| crystal | case | theory | remark | result |
|---|---|---|---|---|
| amorphous In-Ga-Zn-O (In:Ga:Zn = 2:2:1) | O atom (bonded to 2 In and 1 Ga; 3.92 Å from the defect) at interstitial H (charge +1; as a hydroxyl; nearest metals Zn at 2.3 Å, In at 2.5 Å, Zn at 2.6 Å, In at 2.6 Å and In at 2.8 Å) | r²SCAN | such values missed their lab check; a learned potential made the glass | NQCC C_Q for ¹⁷O 5.86 MHz; quadrupole asymmetry parameter η 0.21 |
| amorphous ternary oxide containing indium and gallium in a mole ratio of 1 to 1 | O atom (bonded to 2 In and 2 Ga; 2.78 Å from the defect) at an O vacancy holding one H (charge +1; as H on metal; the missing O was bonded to 3 In and 1 Ga; nearest metals Ga at 1.8 Å, In at 2.3 Å, In at 2.4 Å, Ga at 3.2 Å and In at 3.3 Å) | r²SCAN | such values missed their lab check; a learned potential made the glass; the sign means little, as η is near 1 | NQCC C_Q for ¹⁷O 2.40 MHz; quadrupole asymmetry parameter η 0.96 |
| amorphous In-Ga oxide (In:Ga = 3:1) | O atom (bonded to 2 In and 1 Ga at 1.80 to 2.15 Å), defect-free, quenched sample 3 | HSE06 on r2SCAN geometries | such values missed their lab check; a learned potential made the glass | NQCC C_Q for ¹⁷O 5.74 MHz |
| amorphous In-Ga-Zn-O (In:Ga:Zn = 5:1:6) | O atom (bonded to 2 In and 1 Zn; 3.88 Å from the defect) at interstitial H (charge -1; as a hydroxyl; nearest metals Zn at 2.3 Å, Zn at 2.3 Å, Zn at 2.5 Å, In at 2.6 Å and Ga at 2.7 Å) | LAK on r2SCAN geometries | such values missed their lab check; a learned potential made the glass; it may ionize in a larger cell; metals trap two of the electrons, and in HSE06 such forms are almost never as stable as charge +1; includes a lasting rearrangement of the glass | NQCC C_Q for ¹⁷O 3.67 MHz |
| amorphous ternary oxide containing indium and gallium in a mole ratio of 2 to 1 | O atom (bonded to 3 In and 1 Ga at 2.00 to 2.44 Å), no defects, quench #2 | r2SCAN with semicore states | such values missed their lab check; a learned potential made the glass | NQCC C_Q for ¹⁷O 3.19 MHz |
| amorphous Ga-Zn oxide (Ga:Zn = 5:1) | O atom (bonded to 3 Ga; 2.95 Å from the defect) at an O vacancy holding one H (charge -1; as H on metal; the missing O was bonded to 3 Ga; nearest metals Ga at 1.5 Å, Ga at 1.7 Å, Ga at 2.1 Å, Ga at 3.2 Å and Ga at 3.4 Å) | LAK on r2SCAN geometries | such values missed their lab check; a learned potential made the glass; metals trap two of the electrons, and in HSE06 such forms are almost never as stable as charge +1 | NQCC C_Q for ¹⁷O 5.89 MHz |
| a-InGaZnO₄ (low density, 5.24 g/cc) | O atom (bonded to 2 In and 2 Zn at 1.98 to 2.27 Å), no defects, quench #8 | r²SCAN | such values missed their lab check; a learned potential made the glass | NQCC C_Q for ¹⁷O -1.73 MHz; quadrupole asymmetry parameter η 0.85 |
| amorphous In-Ga-Zn-O (In:Ga:Zn = 2:3:1) | O atom (bonded to 1 In and 2 Ga; 3.33 Å from the defect) at interstitial H (charge -1; as H on metal; nearest metals Zn at 1.6 Å, Ga at 2.6 Å, Ga at 2.7 Å, Ga at 3.1 Å and Ga at 3.1 Å) | HSE06 on r2SCAN geometries | such values missed their lab check; a learned potential made the glass; usually not the lowest form at this charge | NQCC C_Q for ¹⁷O 4.90 MHz |
| amorphous In-Ga-Zn-O (In:Ga:Zn = 2:1:2) | O atom (bonded to 2 In and 2 Zn at 1.94 to 2.31 Å), no defects, quench #1 | HSE06 on r2SCAN geometries | such values missed their lab check; a learned potential made the glass | NQCC C_Q for ¹⁷O -2.10 MHz |
| amorphous In-Ga-Zn oxide (In:Ga:Zn = 1:1:4) | O atom (bonded to 1 In and 3 Zn; 3.16 Å from the defect) at an O vacancy holding two H (charge +2; as one H on metal and a hydroxyl; the missing O was bonded to 1 Ga and 2 Zn; nearest metals Ga at 1.8 Å, Zn at 1.9 Å, Zn at 2.9 Å, Ga at 3.3 Å and Zn at 3.4 Å) | r²SCAN | such values missed their lab check; a learned potential made the glass | NQCC C_Q for ¹⁷O -2.92 MHz; quadrupole asymmetry parameter η 0.75 |
| amorphous In-Zn oxide (In:Zn = 2:1) | O atom (bonded to 3 In and 1 Zn at 2.04 to 2.24 Å), defect-free, quenched sample 1 | LAK on r2SCAN geometries | such values missed their lab check; a learned potential made the glass | NQCC C_Q for ¹⁷O 2.64 MHz |
| amorphous In-Ga-Zn-O (In:Ga:Zn = 1:1:2) | O atom (bonded to 3 Ga; 2.56 Å from the defect) at an O vacancy (charge 0; the missing O was bonded to 1 In and 2 Ga; nearest metals Ga at 1.5 Å, Ga at 1.6 Å, In at 2.3 Å, Zn at 3.1 Å and Ga at 3.4 Å) | r²SCAN | such values missed their lab check; a learned potential made the glass | NQCC C_Q for ¹⁷O 6.01 MHz; quadrupole asymmetry parameter η 0.22 |
| amorphous In-Ga-Zn-O (In:Ga:Zn = 2:1:1) | O atom (bonded to 2 In and 2 Zn at 1.97 to 2.17 Å), no defects, quench #7 | r²SCAN | such values missed their lab check; a learned potential made the glass | NQCC C_Q for ¹⁷O -1.98 MHz; quadrupole asymmetry parameter η 0.74 |
| amorphous In-Ga-Zn-O (In:Ga:Zn = 5:1:3) | O atom (bonded to 1 In, 1 Ga and 2 Zn at 1.85 to 2.47 Å), no defects, quench #2 | r2SCAN with semicore states | such values missed their lab check; a learned potential made the glass | NQCC C_Q for ¹⁷O -4.45 MHz |
| amorphous ternary oxide containing indium and zinc in a mole ratio of 1 to 1 | O atom (bonded to 2 In and 1 Zn at 2.04 to 2.11 Å), no defects, quench #3 | HSE06 on r2SCAN geometries | such values missed their lab check; a learned potential made the glass | NQCC C_Q for ¹⁷O 3.86 MHz |
| amorphous ternary oxide containing gallium and zinc in a mole ratio of 1 to 1 | O atom (bonded to 1 Ga and 3 Zn; 2.77 Å from the defect) at an O vacancy (charge 0; the missing O was bonded to 1 Ga and 3 Zn; nearest metals Ga at 1.6 Å, Zn at 1.8 Å, Zn at 2.5 Å, Zn at 2.7 Å and Ga at 3.6 Å) | LAK on r2SCAN geometries | such values missed their lab check; a learned potential made the glass | NQCC C_Q for ¹⁷O 1.87 MHz |